First-principles data

At the HSE06 ΔSCF on r²SCAN+rVV10 geometries level, a surface Zr atom (bonded to 6 O, and to F of the adsorbate; 1.6 Å below the adsorbate-free surface's top heavy atom; one of 3 alike) beside reacted NF3 (split into NO (with O from the slab, with no bond to the surface) and 3 × F (on Zr)) on bare monoclinic ZrO2(-111) (coverage 0.75 per nm²) (remark: its lab check passed, but had no case like this; other products may be lower; less sure for a transition metal in a compound) shows a Zr 3d5/2 CLS relative to the substrate component of 0.24 eV.

According to r²SCAN+rVV10, a Cl atom (in Cl3Ta; bonded to Ta, and to 2 Mo of the surface) of reacted TaCl5 (split into Cl3Ta (on Mo) and 2 × Cl (on Mo)) on bare Mo(110) (coverage 0.89 per nm²) (remark: other products may be lower) has a r(Cl-Ta) of 2.47 Å, a length of the shortest bond from chlorine to surface molybdenum of 2.62 Å, a longest Cl–Mo bond length to the surface of 2.68 Å and a height z (z = 0 at the top heavy atom of the adsorbate-free surface) of 2.3 Å.

At the optB88-vdW//r²SCAN+rVV10 level, (cyclopentadienyl)tris(dimethylamido)zirconium adsorbed on amorphous HfO2 with 6.7×10¹⁴ OH/cm² (1.19 nm² cell) (remark: not checked against measurements; includes a rearrangement of the surface; one patch of a glass that a learned potential made) shows a ΔE_ads for the molecularly adsorbed state (negative = stable) of -1.75 eV.

According to rev-vdW-DF2//PBE0-D3(BJ), the gas-phase reaction Hdmap → CH3N(CH2)CH3 + CH3CHOH (Hdmap: 1-dimethylamino-2-propanol) (remark: not checked against measurements) has a ΔH_r(T = 298 K) of 308.4 kJ mol⁻¹.

According to HSE06 on r²SCAN+rVV10 geometries, ZrO2 (Pca2₁) doped with Si at 6.25% of the cation sublattice ((111) film at -2% biaxial strain, one quasi-random Zr30Si2O64 cell, lowest unconstrained path found for polarization reversal in 32 formula units) (remark: the polar phase is strongly distorted) has a calculated bandgap energy (at the transition state) of 5.32 eV.

At the rev-vdW-DF2//r²SCAN+rVV10 level, the reaction Sn-O-H* + Hf(NMe2)4 → Sn-O-Hf(NMe2)3* + HNMe2 (next cycle's ligand exchange; following O-H* + SnCl4 → O-SnCl3* + HCl and then O-SnCl3* + H2O → O-SnCl2(OH)* + HCl and then O-SnCl2(OH)* + H2O → O-SnCl(OH)2* + HCl and then O-SnCl(OH)2* + H2O → O-Sn(OH)3* + HCl; the grafted Sn is bonded to one O and one OH of the surface) on α-cristobalite SiO2(101) terminated by 4.9 non-geminal single silanol groups per nm² (1.63 nm² cell) (remark: r2SCAN+rVV10 missed its lab check on barriers; a lower path may exist; other bonds change too) shows an activation barrier from the adsorbed state of 0.28 eV, a relative energy of the transition state (zero = separated reactants) of -1.95 eV, a reverse activation barrier measured from the adsorbed final state of 0.92 eV and an effective energy barrier including the desorption step (largest climb from any state to any later state) of 1.48 eV.

At the HSE06 ΔSCF on r²SCAN+rVV10 geometries level, a Cl atom (bonded to Ga of the surface) of reacted SiH2Cl2 (split into ClH2Si (on O and Zn) and Cl (on Ga)) on bare, unpassivated amorphous InGaZnO4 (coverage 0.86 per nm²) (remark: not checked against measurements; one small patch, and a learned potential made the glass; other products may be lower) shows a ΔE_B(Cl 2p3/2) relative to Si-bonded Cl in SiH2Cl2 gas of -1.66 eV.

According to DFT-HSE06, a Si atom (bonded to 4 O at 1.62 to 1.66 Å; 4.8 Å into the amorphous SiO2 from the interface) in a stack of (110) silicon with a nitrided SiO2 dielectric (remark: one small model of the interface) has an IAO partial charge on Si in the ground state of 1.84 e.

According to DFT-HSE06, Ca-Hf co-doped wurtzite GaN with 8.33% Ca and 8.33% Hf on the cation sites (stress-free, one quasi-random Ga40Ca4Hf4N48 cell) (remark: this method missed its lab check) has a calculated bandgap energy (counting any defect levels) of 2.91 eV.

According to RPBE ΔSCF on r²SCAN+rVV10 geometries, an F atom (bonded to 3 Ru of the surface; one of 2 alike) of reacted XeF2 (split into Xe (on Ru) and 2 × F (on Ru)) on pristine ruthenium (0001) substrate (coverage 0.99 per nm²) (remark: not checked against measurements; other products may be lower) has a F 1s CLS vs. Xe-bonded F in gas-phase XeF2 (WF of the adsorbate-free surface added) of -3.24 eV.

According to harmonic transition-state theory on rev-vdW-DF2, the reaction Al(Cp)* → Al* + (Cp)* on Al-terminated RuAl(100) (remark: this method missed its lab check on barriers; DFT didn't follow the whole path) has a log10 of the forward rate coefficient in s⁻¹ at 200 °C of 9.5, a log10 of the forward rate coefficient in s⁻¹ at 300 °C of 9.9, a log10 of the forward rate coefficient in s⁻¹ at 400 °C of 10.3, a log10 of the backward rate constant in site⁻¹ s⁻¹ at 300 °C and unit coverages of 7.1 and a reactive sticking coefficient at 300 °C (log10) of 0.0.

According to harmonic transition-state theory on optB88-vdW//rev-vdW-DF2, CH3C(CH2)(CH3)N_ads → CH3C(CH2)CH3_ads + N_ads on silicon-terminated Mo3Si(110) (remark: the same calculation in rev-vdW-DF2 missed its lab check on barriers) has a log10 of the forward rate coefficient in s⁻¹ at 200 °C of 3.6, a log10 of the forward rate coefficient in s⁻¹ at 300 °C of 5.5, a log10 of the forward rate coefficient in s⁻¹ at 400 °C of 6.8 and a log10 of the backward rate constant in site⁻¹ s⁻¹ at 300 °C and unit coverages of 10.9.